Task: estimate the GGA-PBE result for Lu3C2I (P-3m1) (remark: without LO-TO splitting).
Answer: highest optical phonon frequency at Γ 521 cm^-1

Q: What does MACE-MPA-0 (machine-learned potential) give for trigonal Cu₂TeSe (No. 156) (remark: without LO-TO splitting)?
A: The highest optical phonon frequency at Γ is 214 cm^-1.

Task: estimate the GGA-PBEsol result for WNb (Pm-3m) (at 8 GPa) (remark: without LO-TO splitting).
Answer: highest optical phonon frequency at Γ 250 cm^-1

Q: What does GGA-PBEsol give for BaN2 (I4/mmm) (remark: without LO-TO splitting)?
A: The highest optical phonon frequency at Γ is 1577 cm^-1.

Task: estimate the EAM (force field) result for L10 AuCu (No. 123) (+1% (001) biaxial strain) (remark: without LO-TO splitting).
Answer: highest optical phonon frequency at Γ 198 cm^-1

Task: estimate the GGA-PBE result for alpha-Pt₂Si (remark: without LO-TO splitting).
Answer: highest optical phonon frequency at Γ 319 cm^-1

Q: What does SevenNet-0 (machine-learned potential) give for tetragonal La₂MoFePb₂ (No. 115) (remark: without LO-TO splitting)?
A: The highest optical phonon frequency at Γ is 148 cm^-1.

Q: What does PET-MAD-S 1.6 (machine-learned potential) give for AgCu2Al (P3m1) (remark: without LO-TO splitting)?
A: The highest optical phonon frequency at Γ is 278 cm^-1.